Calculated properties

Formula, System, Theory, Shortest Ti-N bond distance [Å], Longest Ti–N bond length [Å], Ti(surface)-Cl(adsorbate) bond distance [Å]
clean (100) surface of TiN, "surface Ti atom (bonded to 5 N, and to Cl of the adsorbate; 0.1 Å below the adsorbate-free surface's top heavy atom) beside intact adsorbed AlMe2Cl, adsorbate coverage of 0.86 per nm²", r²SCAN+rVV10, 2.05, 2.21, 2.63